DFT results

DFT-r2SCAN gives a neutral Ga vacancy defect (site 1 of 4) in Ga4Al4N7As (space group Cm) (32-atom cell) a mean radial displacement of the defect's first coordination shell (positive outward) of -0.048 Å and a largest displacement magnitude among host-lattice atoms of 2.808 Å.
DFT-HSE06 predicts that the (11-20) surface of Sc3HfSn2C2 (space group P3m1) (5.0 Å film) (remark: doubtful: it includes the strain energy of another functional's geometry) has a surface energy σ of 1.81 J/m2.
HSE12s predicts that Ga on the Pt site (site 2 of 5) in Pt5Cu7 intermetallic (space group P3m1) (20% Ga) has a density of states within about 0.4 eV of the Fermi energy of 0.309 states/eV per atom.
DFT-r2SCAN gives Cd on the Mg site in Mg2MoPd9 intermetallic (space group P4/mmm) (1 in 8) a ΔE_sub of 0.72 eV.
vdW-DF3-opt1 predicts that Sc2CF2 (space group P-3m1) has an atomic volume of 12.3 Å^3/atom.
DFT-r2SCAN gives zinc chromium tin oxide (ZnCr2SnO6) (space group R3) a maximum spin magnetic moment on a single atom of 2.596 μB.
AM05 gives NbRuCu4 intermetallic (space group F-43m) a density of states within about 0.4 eV of the Fermi energy of 0.612 states/eV per atom.
DFT-HSE06 gives As on the S site (site 2 of 4) in Cd8S4SeTe3 (space group Pm) (1 in 8) a computed largest spacing between adjacent energy levels near the Fermi level of 0.947 eV and a computed ε(lowest unoccupied) − ε(highest occupied) of 0.000 eV.
DFT-r2SCAN gives Ga on the Si site in ruthenium nickel silicide (RuNi3Si8) (space group Fmmm) (1 in 16) a density of states within about 0.4 eV of the Fermi energy of 0.234 states/eV per atom.
DFT-r2SCAN predicts that a CdZn4S2Te3(010) slab (space group Cm) (8.3 Å film) has a computed band-gap energy of 2.37 eV.
HSE12 gives ScMnFeCoC (space group Pmmm) (remark: doubtful: it includes the strain energy of another functional's geometry) a mixing enthalpy with respect to P4/mmm ScMnCo2C and P4/mmm ScMnFe2C of 53.27 meV per atom.
DFT-r2SCAN gives the (001) surface plane of Rh3Ni2CuAl6 intermetallic (space group C2/m) (18.7 Å film) an E_vac − EF of 4.85 eV.
HSEsol gives the (010) surface plane of AgCuAu2Sn2 intermetallic (space group Cmme) (6.6 Å film) (remark: doubtful) an E_vac − EF of 4.48 eV.
DFT-HSE06 predicts that a Pt3S2Se2Te2(010) slab (space group Cm) (3.8 Å film) has an E_vac − E_VBM of 5.75 eV.
DFT-r2SCAN predicts that the (11-20) surface of SrFeO6I (space group P312) (7.8 Å film) (remark: not the ground state) has a CBM depth below vacuum of 5.79 eV.
DFT-PBEsol predicts that the (10-11) surface plane of magnesium nickel germanide (MgNi6Ge6) (space group P6/mmm) (11.4 Å film) has an E_vac − EF of 3.92 eV.
DFT-PBEsol predicts that In substituting for Pt (site 3 of 4) in a sheet of Pt4S3Se5 (1 in 12) (remark: doubtful) has an E_vac − EF of 5.57 eV.
MACE-MPA-0 (machine-learned potential) predicts that N on the O site (next to 2 Sc and 2 Y) in yttrium scandium oxide (YSc2O4) (space group Cmcm) (1 in 24) has a ΔE_sub of 2.39 eV.
DFT-r2SCAN predicts that O on the N site in pyrite-type PdN2 (1 in 32) has a unit-cell parameter a of 5.009 Å, a mean separation between the doped site and its nearest neighbour (NN) of 1.315 Å and an atomic volume change ΔΩ/Ω0 of -0.456 %.
HISS gives barium calcium iridium oxide (Ba3CaIr2O9) (space group P-3m1) a maximum spin magnetic moment on a single atom of 1.054 μB.
M11 predicts that Yb6O6SeS2 (space group P-31m) (remark: 4f levels left out) has a computed band-gap energy of 8.21 eV.
DFT-PBEsol gives W substituting for Zr in ZrNbCo4 (space group F-43m) (1 in 4) a density of states within about 0.4 eV of the Fermi energy of 1.399 states/eV per atom, a spin polarization around the Fermi energy of -10.21 %, a cell spin magnetic moment of 5.082 μB and a maximum spin magnetic moment on a single atom of 0.444 μB.
DFT-HSE06 gives P substituting for In in corundum-type In2O3 (space group R-3c) (1 in 16) (remark: doubtful: it includes the strain energy of another functional's geometry) a ΔE_sub of 1.93 eV.
HSEsol predicts that ordered In0.5Ga0.5Sn (space group P4/mmm) (remark: doubtful: the k-mesh, or the interpolation on it, may be too coarse) has a density of states within about 0.4 eV of the Fermi energy of 0.350 states/eV per atom.
r2SCAN+SOC predicts that Rh on the Ir site in Ir2CoGa4 intermetallic (space group R-3m) (1 in 8) has a density of states within about 0.4 eV of the Fermi energy of 0.519 states/eV per atom.
DFT-r2SCAN predicts that the (010) surface of Cd3Hg2S4Te (space group Imm2) (8.5 Å film) has a surface energy σ of 0.29 J/m2.
SevenNet-l3i5+D3(BJ) (machine-learned potential) gives Cd5InHg2Zn4S12 (space group Cm) (close pair) a pair binding energy (negative = bound) of 0.660 eV.
HISS gives a BaCu2Sb2Se6(010) slab (space group P-1) (6.8 Å film) a computed direct band gap of 1.603 eV.
DFT-r2SCAN predicts that Ge on the Si site in hafnium nickel silicide (HfNi2Si2) (space group I4/mmm) (1 in 18) has a ΔE_sub of 0.75 eV.
vdW-DF-cx gives tin carbide (SnC7) (space group P-43m) a computed band-gap energy of 1.34 eV.
DFT-HSE06 predicts that the (10-10) surface plane of ruthenium aluminum silicide (RuAl6Si2) (space group P-62m) (5.8 Å film) has a density of states within about 0.2 eV of the Fermi energy of 0.249 states/eV per atom.
r2SCAN+SOC predicts that the (0001) surface of MgPd4Sn2 (space group R-3m) (7.2 Å film) has a computed band-gap energy of 0.00 eV.